Computed values

Task: estimate the r2SCAN+rVV10 result for Br2ClTl [Pnna, orthorhombic].
Answer: formation energy -0.69 eV atom⁻¹

Task: estimate the HSE result for Mn3O8Zn2 [P4332, cubic].
Answer: formation energy -1.64 eV atom⁻¹

Task: estimate the HSE result for AlIrO8Ta2 [P-421m, tetragonal].
Answer: formation energy -2.50 eV atom⁻¹

Task: estimate the r2SCAN+rVV10 result for Na2Mo6Se3S3 [P-3].
Answer: formation energy -0.79 eV atom⁻¹

Q: What does r²SCAN give for N8Sc6W [R3m, rhombohedral]?
A: The formation energy is -1.80 eV atom⁻¹.

Q: What does r²SCAN give for Th2CuGa2Si3 [P3m1]?
A: The formation energy is -0.46 eV atom⁻¹.

Q: What does r²SCAN give for AlBeCuO3 [R-3m, rhombohedral]?
A: The formation energy is -2.51 eV atom⁻¹.

Task: estimate the r2SCAN+rVV10 result for YTiSbO6 [P312].
Answer: formation energy -2.90 eV atom⁻¹

Q: What does r²SCAN give for Ca2AgAsSe [P-6m2]?
A: The formation energy is -1.38 eV atom⁻¹.

Q: What does r²SCAN give for Fe7Mn2Si3 [Cmcm, orthorhombic]?
A: The formation energy is -0.17 eV atom⁻¹.

Q: What does r²SCAN give for MnPdHg [I4mm]?
A: The formation energy is -0.27 eV atom⁻¹.

Task: estimate the r²SCAN result for FeO3Rb [Pnma, orthorhombic].
Answer: formation energy -1.40 eV atom⁻¹

Q: What does r²SCAN give for CaB4O7 [Pnma]?
A: The formation energy is -2.79 eV atom⁻¹.
Measurements on CaB4O7 (P21/c) find a formation enthalpy of -798.3 kcal/mol (298 K, crystalline).

Q: What does r²SCAN give for BRh [Pnma, orthorhombic]?
A: The formation energy is -0.36 eV atom⁻¹.

Q: What does r²SCAN give for K4CuCl5 [P21/m]?
A: The formation energy is -1.88 eV atom⁻¹.

Task: estimate the r2SCAN+U result for Cu3Mg16O19 [R-3, rhombohedral].
Answer: formation energy -2.67 eV atom⁻¹

Q: What does HSE06+D3 give for F2Ge3Se5 [I-4, tetragonal]?
A: The formation energy is -0.82 eV atom⁻¹.

Task: estimate the HSE result for CaF8LiNaZr [C2, monoclinic].
Answer: formation energy -3.67 eV atom⁻¹

Task: estimate the HSE result for AsB2P [P-4m2, tetragonal].
Answer: formation energy -0.28 eV atom⁻¹

Task: estimate the r²SCAN result for HS2Sc [R3m, rhombohedral].
Answer: formation energy -1.38 eV atom⁻¹

Task: estimate the HSE result for Ba3Li2O8 [P-1, triclinic].
Answer: formation energy -1.72 eV atom⁻¹

Task: estimate the HSEsol result for HMg15NaTe31Zn16 [Cm, monoclinic].
Answer: formation energy -0.74 eV atom⁻¹

Task: estimate the r2SCAN+rVV10 result for Ag8Cl48CuRb15Tb8 [Fmm2, orthorhombic].
Answer: formation energy -2.10 eV atom⁻¹

Q: What does r²SCAN give for GeHfLaN3Sc3 [Cmcm, orthorhombic]?
A: The formation energy is -1.68 eV atom⁻¹.